First-principles data

DFT-r2SCAN predicts that tetragonal potassium hexafluoroantimonate (KSbF$_{6}$) (P4$_{2}$/mcm, tetragonal) has an E$_{form}$ of -2.77 eV atom⁻¹.
DFT-r2SCAN predicts that orthorhombic SrMgIn$_{2}$ (Pnma, orthorhombic) has an E$_{form}$ of -0.45 eV atom⁻¹.
DFT-r2SCAN gives Ba3Al2Si4 (C2/m) an E$_{form}$ of -0.45 eV atom⁻¹.
DFT-r2SCAN gives tetragonal YPd$_{6}$Ge (P4/mmm, tetragonal) an E$_{form}$ of -0.60 eV atom⁻¹.
DFT-r2SCAN gives trigonal TiTa$_{2}$Mo$_{6}$ (P$\bar{3}$1m, trigonal) an E$_{form}$ of -0.12 eV atom⁻¹.
DFT-r2SCAN gives monoclinic Co$_{6}$BP (C2, monoclinic) an E$_{form}$ of -0.17 eV atom⁻¹.
DFT-r2SCAN gives trigonal Sr$_{4}$ScRh$_{2}$O$_{9}$ (P321, trigonal) an E$_{form}$ of -2.55 eV atom⁻¹.
DFT-r2SCAN predicts that tetragonal Pd$_{9}$PtSn$_{2}$ (P4/mmm, tetragonal) has an E$_{form}$ of -0.33 eV atom⁻¹.
DFT-r2SCAN predicts that Hf3Zr5N2 (Ibam) has an E$_{form}$ of -0.73 eV atom⁻¹.
r2SCAN+rVV10 gives Fr2GeP2 (Ibam) an E$_{form}$ of -0.48 eV atom⁻¹.
DFT-r2SCAN gives orthorhombic La$_{3}$HfN$_{4}$ (Pmn2$_{1}$, orthorhombic) an E$_{form}$ of -1.58 eV atom⁻¹.
DFT-r2SCAN predicts that orthorhombic Y$_{4}$NiCu$_{3}$ (Pmm2, orthorhombic) has an E$_{form}$ of -0.27 eV atom⁻¹.
DFT-r2SCAN predicts that tetragonal Sc$_{2}$ZrRh (P4/mmm, tetragonal) has an E$_{form}$ of -0.49 eV atom⁻¹.
DFT-r2SCAN predicts that monoclinic KGd(BH$_{4}$)$_{4}$ (P2$_{1}$/c, monoclinic) has an E$_{form}$ of -0.35 eV atom⁻¹.
DFT-r2SCAN predicts that rhombohedral Ba$_{8}$Pt$_{3}$Si$_{43}$ (R32, rhombohedral) has an E$_{form}$ of -0.31 eV atom⁻¹.
DFT-r2SCAN predicts that orthorhombic CaLaRhGa (Amm2, orthorhombic) has an E$_{form}$ of -0.65 eV atom⁻¹.
DFT-r2SCAN predicts that monoclinic NaNp$_{2}$F$_{7}$ (C2/m, monoclinic) has an E$_{form}$ of -3.87 eV atom⁻¹.
DFT-r2SCAN predicts that tetragonal Sc$_{2}$ZnSn (P4/mmm, tetragonal) has an E$_{form}$ of -0.52 eV atom⁻¹.
DFT-r2SCAN gives cubic MgIr (Pm$\bar{3}$m, cubic) an E$_{form}$ of -0.29 eV atom⁻¹.
DFT-r2SCAN gives rhombohedral CaMgSe$_{2}$ (R$\bar{3}$m, rhombohedral) an E$_{form}$ of -1.87 eV atom⁻¹.
r2SCAN+rVV10 gives monoclinic RbTl$_{2}$ClF$_{2}$ (P2$_{1}$/m, monoclinic) an E$_{form}$ of -1.98 eV atom⁻¹.
r2SCAN+U gives Mn2NbV3O12 (P1) an E$_{form}$ of -2.45 eV atom⁻¹.
DFT-r2SCAN gives Sr2Rh3Sb (P63/mmc) an E$_{form}$ of -0.51 eV atom⁻¹.
r2SCAN+rVV10 predicts that K3PmCl6 (P21/c) has an E$_{form}$ of -2.48 eV atom⁻¹.